Simulation summary

Compound; Symmetry; Functional; Modulus of elasticity in shear [GPa]; Young's modulus [GPa]
Zn2VN3; Cmc2_1, orthorhombic; r²SCAN; 67; 178
Y6Co13Cu5; P-3m1; r²SCAN; 36; 98
Co3Si; P6_3/mmc, hexagonal; r²SCAN; 78; 209
SrGe4; R-3m, rhombohedral; r2SCAN+rVV10; 42; 103
Ti3Fe5Co4Si4; Fm-3m, cubic; r²SCAN; 123; 311
NaMgScWO6; R3; r²SCAN; 81; 206
Bi2Se2S; Pnma, orthorhombic; r2SCAN+rVV10; 13; 34
B6C; R-3m; r²SCAN; 207; 480
B2As; C2/m, monoclinic; r²SCAN; 47; 108
Co3(AsO4)2; R-3m, rhombohedral; r2SCAN+U; 63; 166
V3BC2; Cmcm, orthorhombic; r²SCAN; 201.8; 493
MnTi3Se6S2; C2/m; r2SCAN+rVV10; 24; 59
Fe3Au; Pm-3n; r²SCAN; 64; 169
TaCo3B2; P21/m; r²SCAN; 149; 379
Rh3WO8; P2; PBEsol; 95.9; 254
Co4Ni4Zn; I4/mmm, tetragonal; r²SCAN; 86; 225
Sr3Ti2VN6; Pmmn, orthorhombic; PBEsol; 43; 117
TaVO4; I41md; r2SCAN+U; 105.1; 274
LuCo3Cr4O12; Im-3; r²SCAN; 101; 265
AgSbSe2; R-3m, rhombohedral; r2SCAN+D4; 23; 63
NiAl5O6(OH)6; Pmn21; r2SCAN+U; 98; 239
Ni9Cu3Ge10Si2; Pm; r2SCAN+rVV10; 53; 139
Cr6PdGa4; P4/mmm, tetragonal; r²SCAN; 73; 175
CaYFeO4; P4/nmm; r2SCAN+U; 69; 180